Calculated properties

Within transition-state theory on RPBE//r²SCAN+rVV10, the etch step (*O)2SiCl2 + HCl(g) → (*O)SiCl3 + *OH (HCl breaking the Si-O back bond; once the site has reacted with 1 HCl) on low-cristobalite SiO2(101) carrying 4.9 single silanol (≡Si–OH) sites per nm² (1.63 nm² supercell) (remark: r2SCAN+rVV10 missed its lab check on barriers) is found to have a log10 of the reaction rate per free site in s⁻¹ from the gas phase at 1 Torr and 25 °C of -28.4, a log10 of the reaction rate per free site in s⁻¹ from the gas phase at 1 Torr and 250 °C of -15.4 and a log10 of the reaction rate per free site in s⁻¹ from the gas phase at 1 Torr and 600 °C of -8.4.